DFT results

Compound & Symmetry & Case & Functional & Cell volume per atom [Å^3/atom] \\
\hline
orthorhombic ordered Sn0.6Si0.4 & Imm2, no. 44 & uniaxially strained by -1% along [010] & HSE06 & 28 \\